* Ta4AsP3 in No. 5: HSE06 (remark: doubtful: it includes the strain energy of another functional's geometry) alloy formation enthalpy from the I41md parent compounds TaAs and TaP 12.64 meV atom⁻¹